Simulation summary

r²SCAN-D4//ωB97X-D3(BJ) predicts that the ionizing electron–Ni(CO)3 collision in the gas phase that yields the Ni(CO)2 cation, a neutral CO fragment and 2 free electrons (remark: not checked against measurements; the double hybrid and the other functionals disagree) has a thermochemical threshold at 0 K of 10.02 eV.
B2GP-PLYP-D3(BJ)//ωB97X-D3(BJ) predicts that ion-pair production in the gas phase (e + TaCl4 → TaCl3⁺ + Cl⁻ + e) (remark: not checked against measurements) has a thermochemical threshold at 0 K of 8.38 eV.